DFT results

## c-Si, substitutional Cu atom, charge +1, spin 1, about C3v symmetry, nucleus: Cu with 4 Si at 2.35 to 2.42 Å, part of the defect and with the most spin
DD-PBE0 on HSE06 geometries results
remark: the ground state is unsure
net unpaired spin inside the atomic Voronoi polyhedron: 0.326 electrons